According to DD-PBE0, an O vacancy in amorphous In-La oxide (In:La = 5:1) (mean over sites, Fermi level at the conduction band minimum, against ½O2) (remark: a learned potential made the glass; not checked against measurements) has a formation energy (charge +2) of 3.48 eV.
At the optB88-vdW//rev-vdW-DF2 level, rhodium cyclopentadienyl cyclo-CCH<sub>2</sub>CH<sub>2</sub>CHCHCH<sub>2</sub>CH<sub>2</sub>CH adsorbate on the Rh(100) surface (remark: the same calculation in rev-vdW-DF2 missed its lab check; an adsorbate's ring lies on the surface, and has nearly left its metal) shows a formation energy (against Rh(s), CH4(g) and H2(g)) of 10.52 eV.